Simulation summary

Crystal & Symmetry & Theory & Remark & Energy of mixing from CuAlO2 and CuScO2 in the R-3m structure [meV/atom] \\
\hline
monoclinic Cu3Sc2AlO6 & C2/m & SCAN & doubtful: it includes the strain energy of another functional's geometry & 32.50 \\